First-principles data

Crystal	Space group	Case	Method	Mn magnetic moment at the saddle point [Bohr magnetons]
MoP	P-6m2	Mn migration by the vacancy mechanism, on Mo's site, paired with a vacancy of Mo	RPBE on r2SCAN geometries	2.11